Computed values

| Compound | Symmetry | Functional | Remark | Electron effective mass m* [m0] |
|---|---|---|---|---|
| InPOTeSe2 | P1 | PBEsol | doubtful | 0.25 |